First-principles data

1. tungsten [Im-3m, #229], fully relaxed (123)[11-1] shear deformation: r2SCAN shortest W-W distance (among the unstrained crystal's neighbours, at the highest stress) 2.68 Å, longest W-W distance (among the unstrained crystal's neighbours, at the highest stress) 3.45 Å